DFT results

[HSE06] K5F4Cl in #166, neutral v(F) center (site 1 of 2), relative to the pure elements, supercell of 40 atoms (remark: doubtful: it includes the strain energy of another functional's geometry): defect formation energy = 6.4 eV